First-principles data

crystal, space group, method, remark, result
cubic CsTlNaYCl6, #216, PBEsol, doubtful, softest optical mode frequency at q = 0 (negative if unstable) -57.20 cm-1
orthorhombic IrCuO4, #65, SevenNet-l3i5 (machine-learned potential), -, softest optical mode frequency at q = 0 (negative if unstable) 67.60 cm-1
monoclinic Pb2BiNbO6, #12, MACE-MPA-0 (machine-learned potential), -, softest optical mode frequency at q = 0 (negative if unstable) -45.14 cm-1
tetragonal LaSr3Pd, #107, PBEsol, -, softest optical mode frequency at q = 0 (negative if unstable) 56.95 cm-1
tetragonal Fe3Co3Pd2, #99, MACE-MPA-0 (machine-learned potential), -, softest optical mode frequency at q = 0 (negative if unstable) 74.61 cm-1
tetragonal Co2Pd2Cu, #107, EAM (force field), -, softest optical mode frequency at q = 0 (negative if unstable) 94.45 cm-1
cubic TaCoCu4, #216, PBEsol, -, softest optical mode frequency at q = 0 (negative if unstable) 80.01 cm-1
tetragonal Ce2Co2TiGeH2, #99, SevenNet-l3i5 (machine-learned potential), -, softest optical mode frequency at q = 0 (negative if unstable) 64.21 cm-1
tetragonal Sc5RuPd4, #123, PBEsol, -, softest optical mode frequency at q = 0 (negative if unstable) 51.32 cm-1
Zn6InO8, Fm-3m, MACE-MPA-0 (machine-learned potential), -, softest optical mode frequency at q = 0 (negative if unstable) 30.91 cm-1
orthorhombic Ba3Cu2O5, #71, CHGNet 0.3.0 (machine-learned potential), -, softest optical mode frequency at q = 0 (negative if unstable) 40.53 cm-1
orthorhombic Hf3Cr2In3, #71, PBEsol, not the ground state, softest optical mode frequency at q = 0 (negative if unstable) 86.65 cm-1
tetragonal Cr3Co4Si, #139, PET-OMat-S (machine-learned potential), -, softest optical mode frequency at q = 0 (negative if unstable) 188.1 cm-1
H8NC3Cl, P21/c, PBEsol, -, "softest optical mode frequency at q = 0 (negative if unstable) 33.61 cm-1; relative permittivity ε_r (electronic contribution, averaged over directions) 2.570; static refractive index n(0) averaged over directions 1.603"
LaTlSeTe, R3m, BLYP, -, softest optical mode frequency at q = 0 (negative if unstable) 32.71 cm-1
orthorhombic RuNi3Cu4, #35, PBEsol, -, softest optical mode frequency at q = 0 (negative if unstable) 122.2 cm-1